Computed values

## complex of Pt(C2H5)Cl(CO)2 with Zn(C2H5)Cl formed when PtCl2(CO)2 and Zn(C2H5)2 exchange ligands in the gas phase, multiplicity = 1
PBE0-D3(BJ)//ωB97X-D3(BJ) results
remark: not checked against measurements
ΔH_298 with respect to the isolated reactants: -156.6 kJ/mol

## ordered Hf0.5Zr0.5O2 (#4), Y replacing Hf, chemically ordered alloy
DD-RSH-CAM results
remark: this method missed its lab check
charge-state transition level (−/+) referenced to the VBM: 1.51 eV
charge-state transition level (−/+) under the CBM: 5.23 eV